## gas-phase reaction SiCl3(dmp) → SiCl3 + dmp, dmp: 3-dimethylaminopropyl
PBE0-D3(BJ) results
Si-C distance to the leaving ligand in the reactant: 1.860 Å
Si-N distance to the leaving ligand in the reactant: 3.064 Å
total Wiberg-Mayer bond order to the leaving ligand: 0.92
relaxed force constant of the bond that breaks: 287 N/m
Bader charge on the leaving ligand in the reactant: -0.60 e
electronic dissociation energy to unrelaxed fragments: 430 kJ/mol

## an isolated pair of neutral Rb and Tl atoms, lowest electronic state found
scalar-relativistic r²SCAN results
energy of the next electron configuration found above the lowest (0.35 Å apart): 0.90 eV
energy of the next electron configuration found above the lowest (0.45 Å apart): 0.27 eV
energy of the next electron configuration found above the lowest (0.5 Å apart): 0.17 eV
energy of the next electron configuration found above the lowest (0.6 Å apart): 0.52 eV
energy of the next electron configuration found above the lowest (0.7 Å apart): 0.70 eV
energy of the next electron configuration found above the lowest (2 Å apart): 0.96 eV

## a 4-layer stack of BN in Ab Bc Ab Bc stacking, sites lettered from the bottom, anions in capitals, doped by two symmetric gates, carriers at 300 K, atoms held fixed, steps are vacuum above minus below, each extrapolated to the plane midway between the outermost atoms
rev-vdW-DF2 with spin-orbit coupling results
remark: the same calculation in r2SCAN+rVV10 missed its lab check
electrostatic potential step with 3×10¹³ holes per cm²: 18.3 mV
electrostatic potential step with 1×10¹³ holes per cm²: 51.5 mV
electrostatic potential step with 0.3×10¹³ holes per cm²: 94.8 mV
electrostatic potential step with no carriers: 133.6 mV

## Mg-doped wurtzite ZnO with Mg on 16.7% of cation sites, (0001) film at -2% biaxial strain, one quasi-random Zn40Mg8O48 cell, uniform polarization reversal through the layered hexagonal structure
DFT-r2SCAN results
remark: not checked against measurements
switching barrier: 334.0 meV per formula unit
energy of the reversed state relative to the start, with the dopants left in place: -0.1 meV per formula unit

## M-phase (P21/c) HfO2 (110) film with 6 layers of metal ions and vacuum on both sides, bare
r²SCAN+rVV10 results
remark: not checked against measurements
effective coordination number in cation layer 1 (counted from the surface, mean of both faces): 5.3
effective coordination number in cation layer 2 (counted from the surface, mean of both faces): 6.5
effective coordination number in cation layer 3 (counted from the surface, mean of both faces): 6.7

## amorphous In-Ga mixed oxide with a molar In-to-Ga ratio of 3:1, O atom (bonded to 4 In at 2.12 to 2.44 Å), defect-free, quenched sample 4
HSE06 on r²SCAN geometries results
remark: such values missed their lab check; a learned potential made the glass
quadrupole coupling C_Q of ¹⁷O: -2.04 MHz

## ZrO2:Sn (polar orthorhombic, Pca2_1) with Sn on 3.12% of cation sites and 1.56% of O sites vacant, the vacancies uncompensated, stress-free, one quasi-random Zr31SnO63 cell, uniform polarization reversal with the polar and spacer layers swapping roles
r²SCAN+rVV10 results
mean travel of the anions relative to the cations: 0.555 Å
effective charge of an anion over its travel: -1.98 e

## W(110) (clean) vs. a-SiO2 (4.1 OH nm⁻²), initial uptake of HfCl4 after the inhibitor isopropanol (100 Pa; a full layer wherever it stays), precursor at 10 Pa
transition-state theory on rev-vdW-DF2//r²SCAN+rVV10 (no better than guessing on published processes) results
remark: this method missed its lab check on sticking probabilities; first steps on ideal surfaces, not a film's selectivity; one patch of a glass that a learned potential made; the limits are for a further step that takes 1 s or no time; the slab has a lower form; this approach missed its lab check on selectivity; uptake on SiO2 is rough; uptake on W(110) is rough
lower limit of log10 of the uptake rate on W(110) over that on SiO2 (350 °C): -11.6
upper limit of log10 of the uptake rate on W(110) over that on SiO2 (350 °C): -10.3